DFT results

formula & symmetry & case & functional & result \\
\hline
monoclinic W$_{2}$GeSi$_{3}$ & #12 & +1.5% [100] uniaxial strain, lateral dimensions fixed & GGA-PBE & electronic DOS in a window of about ±0.4 eV centered on the Fermi energy 0.171 states/eV per atom \\
trigonal Ge$_{6}$Si$_{5}$C & #156 & pressure: 20 GPa & rSCAN & electronic DOS in a window of about ±0.4 eV centered on the Fermi energy 0.079 states/eV per atom \\
monoclinic NiCuO$_{2}$ & #10 & with the lattice vectors of MnNiO$_{2}$ & GGA-PBE & electronic DOS in a window of about ±0.4 eV centered on the Fermi energy 0.476 states/eV per atom; maximum site-projected spin moment 1.399 μ_B \\
orthorhombic Al$_{8}$Cu$_{2}$Ni$_{5}$Ir & #65 & - & GGA-PBEsol & electronic DOS in a window of about ±0.4 eV centered on the Fermi energy 0.358 states/eV per atom \\
monoclinic Mo$_{2}$W$_{2}$Se$_{3}$Te$_{5}$ & #6 & -1.5% biaxial strain parallel to (001) & PBE+D3(BJ) & electronic DOS in a window of about ±0.4 eV centered on the Fermi energy 0.301 states/eV per atom; strain energy 6.010 meV/atom; mean in-plane stress σ$_{∥}$ (positive = tensile) -2.813 GPa \\
rhombohedral Rh$_{3}$La & #166 & pressure: 12 GPa & GGA-PBEsol & electronic DOS in a window of about ±0.4 eV centered on the Fermi energy 0.888 states/eV per atom \\
monoclinic IrRu$_{3}$O$_{8}$ & #12 & - & r²SCAN & electronic DOS in a window of about ±0.4 eV centered on the Fermi energy 0.483 states/eV per atom \\
trigonal Ti$_{3}$WSe$_{5}$TeS$_{2}$ & #156 & [1-100]–[0001] shear strain: +1.5% & LDA & electronic DOS in a window of about ±0.4 eV centered on the Fermi energy 0.449 states/eV per atom \\